Simulation summary

Task: estimate the HSE06 on r2SCAN+rVV10 geometries result for ZB ZnO:Na (Na on 8.33% of cation sites, compensating V_O on 4.17% of O sites) (0 GPa, Zn44Na4O46 quasirandom supercell, single configuration) (remark: not checked against measurements).
Answer: VBO vs. wurtzite phase, anion-site alignment -0.04 eV and conduction band minimum relative to that of the wurtzite phase, anion-aligned -0.06 eV